Calculated properties

At the r2SCAN+rVV10 level, one NO molecule in compacted amorphous SiO2 (at rest in the lowest-energy site of one cell, centered 2.85 Å from the nearest atom of the pristine glass, shortest contact N–O 2.70 Å) (remark: the glass is a bond-switching model; the search can miss sites where the gas takes an electron or reacts) shows a largest harmonic wavenumber of the guest species with the host immobilized of 1960 cm⁻¹, a 2nd largest harmonic wavenumber of the guest species with the host immobilized of 190 cm⁻¹, a harmonic wavenumber ν̃ of the 3rd highest guest mode in a rigid glass matrix of 120 cm⁻¹, a harmonic wavenumber ν̃ of the 4th highest guest mode in a rigid glass matrix of 110 cm⁻¹, a harmonic wavenumber ν̃ of the 5th highest guest mode in a rigid glass matrix of 90 cm⁻¹ and a harmonic wavenumber ν̃ of the 6th highest guest mode in a rigid glass matrix of 70 cm⁻¹.
At the r2SCAN+rVV10 level, one CH4 molecule in hydrogenated amorphous silicon carbonitride (SiCN:H) with 39% H (modelled as Si36N22C28H54) (at one cell's bottleneck, centred 1.97 Å from the nearest atom of the undisturbed glass, closest contact H to H 1.70 Å, at the transition state) (remark: the glass is a bond-switching model) shows a harmonic wavenumber ν̃ of the 13th highest guest mode in a rigid glass matrix of 280 cm⁻¹ and a harmonic wavenumber ν̃ of the 14th highest guest mode in a rigid glass matrix of 230 cm⁻¹.
At the r2SCAN+rVV10 level, one NH3 molecule in methylated silica glass (SiCOH) with equal numbers of methyl groups and Si atoms (simulation cell Si22C22O33H66) (solute at rest in its lowest-energy site in one amorphous cell, centred 2.28 Å from the nearest atom of the solute-free host, minimum solute–host separation r(H–H) = 2.31 Å) (remark: the glass is a bond-switching model) shows a largest harmonic wavenumber of the guest species with the host immobilized of 3570 cm⁻¹, a 2nd largest harmonic wavenumber of the guest species with the host immobilized of 3560 cm⁻¹, a harmonic wavenumber ν̃ of the 3rd highest guest mode in a rigid glass matrix of 3440 cm⁻¹, a harmonic wavenumber ν̃ of the 4th highest guest mode in a rigid glass matrix of 1640 cm⁻¹, a harmonic wavenumber ν̃ of the 5th highest guest mode in a rigid glass matrix of 1630 cm⁻¹ and a harmonic wavenumber ν̃ of the 6th highest guest mode in a rigid glass matrix of 1030 cm⁻¹.
According to r2SCAN+rVV10, one Kr atom in Si42C10O64 model of amorphous silicon oxycarbide containing 9 at.% carbon and no hydrogen (transition state for passage through the bottleneck of one cell (ring of 12 Si, 1 C and 11 O), centred 2.78 Å from the nearest atom of the undeformed glass, tightest contact Kr to O at 2.90 Å) (remark: the glass is a bond-switching model) has a largest harmonic wavenumber of the guest species with the host immobilized of 110 cm⁻¹ and a 2nd largest harmonic wavenumber of the guest species with the host immobilized of 60 cm⁻¹.
According to r2SCAN+rVV10, one HCl molecule in low-k organosilicate glass (SiCOH) with a 2:3 CH3:Si ratio (Si27C18O45H54 supercell) (saddle-point configuration at one amorphous cell's bottleneck, nearest atom 1.96 Å from the bottleneck center in the gas-free matrix, minimum penetrant–matrix distance H–O 1.91 Å) (remark: the glass is a bond-switching model; a lower path may be missing) has a largest harmonic wavenumber of the guest species with the host immobilized of 2680 cm⁻¹, a 2nd largest harmonic wavenumber of the guest species with the host immobilized of 520 cm⁻¹, a harmonic wavenumber ν̃ of the 3rd highest guest mode in a rigid glass matrix of 420 cm⁻¹, a harmonic wavenumber ν̃ of the 4th highest guest mode in a rigid glass matrix of 130 cm⁻¹ and a harmonic wavenumber ν̃ of the 5th highest guest mode in a rigid glass matrix of 100 cm⁻¹.
According to r2SCAN+rVV10, one Ar atom in a-C:H with 36 at.% H (modeled as C96H54) (at rest in the lowest-energy site of one cell, centered 2.35 Å from the nearest atom of the pristine glass, shortest contact Ar–H 2.44 Å) (remark: the glass is a bond-switching model) has a largest harmonic wavenumber of the guest species with the host immobilized of 180 cm⁻¹, a 2nd largest harmonic wavenumber of the guest species with the host immobilized of 120 cm⁻¹ and a harmonic wavenumber ν̃ of the 3rd highest guest mode in a rigid glass matrix of 90 cm⁻¹.
At the r2SCAN+rVV10 level, one triplet O2 molecule in amorphous SiO2 with one OH group to six Si (modelled as Si36O75H6) (at one cell's lowest site, centred 3 Å from the nearest atom of the undisturbed glass, closest contact O to O 2.97 Å, at rest) (remark: the glass is a bond-switching model; the search can miss sites where the gas takes an electron or reacts) shows a largest harmonic wavenumber of the guest species with the host immobilized of 1630 cm⁻¹, a 2nd largest harmonic wavenumber of the guest species with the host immobilized of 120 cm⁻¹, a harmonic wavenumber ν̃ of the 3rd highest guest mode in a rigid glass matrix of 110 cm⁻¹, a harmonic wavenumber ν̃ of the 4th highest guest mode in a rigid glass matrix of 70 cm⁻¹, a harmonic wavenumber ν̃ of the 5th highest guest mode in a rigid glass matrix of 60 cm⁻¹ and a harmonic wavenumber ν̃ of the 6th highest guest mode in a rigid glass matrix of 50 cm⁻¹.